Computed values

crystal & case & theory & remark & surface segregation energy from a substitutional site in bulk Ir, solute at its most stable site on either fracture surface (negative if bound) [eV] \\
\hline
Ir (fcc) sigma-7 (321)[-111] symmetric tilt grain boundary with Cu solute & area per solute atom of 0.83 nm² & DFT (r2SCAN) & not checked against measurements & -1.21 \\